DFT results

DFT-HSE06 run on Al on Ga's site with added H near the interface of amorphous SiO2 on β-Ga2O3(-201), interface 1, 2.5 Å deep in β-Ga2O3 (remark: one site in one model; involves a charge at which the stack's own anions bond to each other; its depth differs with its charge; this method missed its lab check) finished: (+3/+1) charge-state transition level above the valence-band edge of β-Ga2O3 = 0.88 eV
DFT-HSE06 run on O vacancy defect near the interface of an amorphous Al2O3 film with a β-Ga2O3(-201) substrate, 1.4 Å from interface 1 in a-Al2O3, coordinated by 3 Al (remark: one site in one model; a metastable level; a lower structure may be missing; this method missed its lab check) finished: (+2/+1) charge-state transition level above the valence-band edge of β-Ga2O3 = 4.17 eV, transition level below conduction band of β-Ga2O3 (+2/+1) = 0.03 eV, +2/+1 CTL referenced to the VBM of amorphous Al2O3 = 3.49 eV, trap level (+2/+1) below E_C of a-Al2O3 = 1.95 eV